Simulation summary

Calculations on Hf3ZrAu2 (space group P4mm, tetragonal) with r²SCAN yield a colour CIELAB (L*) of 77, a colour CIELAB (a*) of 1, a colour CIELAB (b*) of 0.00 and a colour CIELAB (C*) of 1.
With r2SCAN+rVV10 shifted to the HSE06 gap, we obtain for BaNdAgTe2Se (space group Cmcm, orthorhombic) (remark: 4f levels left out) a theoretical onset above band gap of 0.49 eV, an onset of direct absorption at 10 per μm of 3.05 eV, a direct absorption at 589 nm of 2.7 per μm and an efficiency of an ideal solar cell 0.5 μm thick by direct absorption of 16.4 %.
Calculations on CuGa (space group P6/mmm) with r²SCAN yield a field gradient Vzz (Cu) of -2.77 ×10²¹ V/m², a field gradient's asymmetry (Cu) of 0.39, a quadrupole coupling size (Cu) of 14.7 MHz and a highest NQR line (Cu) of 7.54 MHz.
Calculations on Zr4C2BiS (space group P-6m2, hexagonal) with r²SCAN yield an electrons per atom (filled shells, Bi 6p) of 3.4, a band centre from the Fermi level (filled shells, Bi 6p) of -3.57 eV, an electrons per atom (filled shells, S 3p) of 4.6 and a band centre from the Fermi level (filled shells, S 3p) of -5.19 eV.
Calculations on AgSbO3 (space group C2/m, monoclinic) with r²SCAN yield a gap slope with pressure of -35.7 meV/GPa, a theoretical gap slope with log volume of 3.19 eV, a theoretical least direct gap slope with log volume of 3.25 eV and a hydrostatic bulk modulus of 89.4 GPa.
With r²SCAN, we obtain for Y2PdPt (space group Pmn21) a plasma frequency of 3.64 eV, a rms Fermi velocity of 4.27 ×10⁵ m/s, a resistivity times mean free path of 16.7 ×10⁻¹⁶ Ω m², a lowest plasma frequency of 3.03 eV, a highest plasma frequency of 4.06 eV and a resistivity times mean free path along best axis of 13.7 ×10⁻¹⁶ Ω m².
With r²SCAN, we obtain for GdAuAl4Ge2 (space group R-3m, rhombohedral) a states at Fermi level with spin-orbit coupling of 0.19 per eV per atom.
With r2SCAN+rVV10 shifted to the HSE06 gap, we obtain for H3SI (space group R3m, rhombohedral) a refractive index at 589 nm (across c) of 2.26 and a refractive index at 589 nm (along c) of 1.99.